First-principles data

C22H14N2O2S (C2/c), biaxial ε∥ = +0.8%, (100) plane | r2SCAN+D3(BJ) | strain energy 0.082 meV/atom | mean in-plane stress (negative in compression) 0.153 GPa
NaPuCO5 (P63/mmc), biaxial ε∥ = +3.6%, (11-20) plane | PET-OMat-S (machine-learned potential) | strain energy 6.368 meV/atom | mean in-plane stress (negative in compression) 1.917 GPa
AgCu2Al (Pm), +2.4% uniaxial strain along [010], other dimensions held | DFT-r2SCAN (remark: doubtful) | strain energy 4.234 meV/atom
Cu4ZnCdAl2Te8 (Amm2), +1% biaxial strain in the (001) plane, other dimensions held | SevenNet-0 (machine-learned potential) | strain energy 1.840 meV/atom | mean in-plane stress (negative in compression) 1.007 GPa
Pb3MoO6 (lead molybdenum oxide) (C2/m), biaxial ε∥ = -2%, (001) plane | PET-MAD-S 1.6 (machine-learned potential) | strain energy 5.119 meV/atom | mean in-plane stress (negative in compression) -2.746 GPa
D019 Fe3Ga, +3% equibiaxial strain in (0001), other strain components zero | DFT-PBEsol (remark: doubtful) | strain energy 24.50 meV/atom
AgAlO2 (Pna21), +0.5% biaxial strain in the (001) plane | PET-MAD-S 1.6+D3(BJ) (machine-learned potential) | strain energy 0.251 meV/atom | mean in-plane stress (negative in compression) 0.597 GPa
chalcopyrite zinc tin diarsenide (I-42d), under uniaxial strain of +2.4% in the [110] direction | DFT-PBEsol | strain energy 3.597 meV/atom | σ_uniaxial (tensile > 0) 1.960 GPa
indium(II) selenide, 2D sheet, uniaxial strain of +1.6% parallel to the shortest primitive vector | DFT-r2SCAN | strain energy 1.409 meV/atom | 2D uniaxial stress σ (positive in tension) 0.815 N/m
Ba2Ag4In3Ga (P-4m2), +0.5% uniaxial strain along [110] | MACE-MPA-0 (machine-learned potential) | strain energy 0.043 meV/atom | σ_uniaxial (tensile > 0) 0.104 GPa
Sc-Ir-Co-Ga compound Sc2IrCoGa4 (Amm2), biaxial ε∥ = +2%, (001) plane | DFT-PBEsol | strain energy 8.169 meV/atom | mean in-plane stress (negative in compression) 4.139 GPa
A15 V3Ge (Pm-3n), -1.5% uniaxial strain along [110] | PET-MAD-S 1.6 (machine-learned potential) | strain energy 1.748 meV/atom | σ_uniaxial (tensile > 0) -2.752 GPa
SrGaSiH (P3m1), biaxial ε∥ = +2.4%, (10-10) plane | rev-vdW-DF2 | strain energy 6.882 meV/atom | mean in-plane stress (negative in compression) 2.426 GPa
open-framework elemental silicon (Si24) (Cmcm), applied [010]–[100] shear of +3.38% | Stillinger-Weber (force field) | strain energy 2.962 meV/atom | τ_shear 1.259 GPa
MgZnSe2 (magnesium zinc selenide) (P3m1), under uniaxial strain of +3% in the [0001] direction | PET-MAD-S 1.6+D3(BJ) (machine-learned potential) | strain energy 5.858 meV/atom | σ_uniaxial (tensile > 0) 2.576 GPa
V-Co-Ga compound V2CoGa (Immm), applied [001]–[010] shear of +2.25% | MACE-MPA-0 (machine-learned potential) (remark: doubtful: it relaxed to a cell whose proportions differ from the given one's by over 8%) | strain energy 1.783 meV/atom | τ_shear 1.987 GPa
Sn4Ta4TeSe3 (I4mm), +2% equibiaxial strain in (001), other strain components zero | HSE06+D3(BJ) (remark: doubtful) | strain energy 9.265 meV/atom
C14H14N4O6 (P-1), under uniaxial strain of +3% in the [100] direction | r2SCAN+D3(BJ) | strain energy 0.265 meV/atom | σ_uniaxial (tensile > 0) 0.295 GPa
rock-salt strontium monoxide (Fm-3m), biaxial ε∥ = +2%, (110) plane | rigid-ion Morse (force field) | strain energy 5.674 meV/atom | mean in-plane stress (negative in compression) 2.602 GPa
Al5B2P2As5 (R3m), biaxial ε∥ = +1%, (0001) plane | DFT-PBEsol | strain energy 2.043 meV/atom | mean in-plane stress (negative in compression) 1.664 GPa
V-Co compound VCo3 (P63/mmc), biaxial ε∥ = -1%, (10-10) plane | MEAM (force field) | strain energy 2.050 meV/atom | mean in-plane stress (negative in compression) -2.975 GPa
LuBiC3N6 (R3), biaxial ε∥ = -1%, (0001) plane | DFT-r2SCAN | strain energy 1.182 meV/atom | mean in-plane stress (negative in compression) -0.855 GPa
In3GaTe4, sheet, +0.75% uniaxial strain along a shortest lattice vector | PET-OMAD-S (machine-learned potential) | strain energy 0.277 meV/atom | 2D uniaxial stress σ (positive in tension) 0.302 N/m
karrooite (MgTi2O5) (Cmcm), -1.6% biaxial strain in the (010) plane | PET-OMAD-S (machine-learned potential) | strain energy 5.104 meV/atom | mean in-plane stress (negative in compression) -4.620 GPa
Zr3GeO8 (I-42m), under uniaxial strain of -0.8% in the [001] direction | rigid-ion Morse (force field) | strain energy 0.931 meV/atom | σ_uniaxial (tensile > 0) -3.397 GPa
caesium hexafluoroplatinate(IV) (P-3m1), applied [1-100]–[11-20] shear of +1.5% | DFT-PBEsol | strain energy 0.381 meV/atom | τ_shear 0.210 GPa
Fe-Ni compound Fe7Ni3 (C2/m), under uniaxial strain of -1% in the [001] direction | MACE-MPA-0 (machine-learned potential) | strain energy 0.501 meV/atom | σ_uniaxial (tensile > 0) -1.400 GPa
2H-germanium, biaxial ε∥ = +4.5%, (11-20) plane | DFT-PBEsol | strain energy 41.40 meV/atom | mean in-plane stress (negative in compression) 6.025 GPa
Re3Ir (Pm-3m), -1% biaxial strain in the (001) plane | PET-OMat-S (machine-learned potential) | strain energy 4.356 meV/atom | mean in-plane stress (negative in compression) -4.765 GPa
Sn4Ge4SeSTe6 (P-1), biaxial ε∥ = +2.4%, (001) plane | DFT-PBEsol | strain energy 9.980 meV/atom | mean in-plane stress (negative in compression) 2.454 GPa
PtPdV6Si4 (Pm), -3% uniaxial strain along [010] | PET-OMat-S (machine-learned potential) | strain energy 4.051 meV/atom | σ_uniaxial (tensile > 0) -2.608 GPa
HgZn3STe3 (R3m), +1.5% equibiaxial strain in (0001), other strain components zero | DFT-PBEsol | strain energy 3.883 meV/atom | mean in-plane stress (negative in compression) 1.592 GPa